HSE06 hybrid DFT gives LaY2ScO6 (Cm) a calculated smallest direct gap of 5.300 eV. DFT (PBEsol) gives SnPb5S3TeSe2 (Cm) a mean electron mass of 0.16 m_e. mBEEF predicts that Hf substituting for Nb in NbRhNi4 (F-43m) (1 in 4) (remark: doubtful: it includes the strain energy of another functional's geometry) has a substitution energy of -0.92 eV. HSE06 hybrid DFT predicts that Rb2NaZrOF5 (I4mm) has a lattice constant a of 6.185 Å.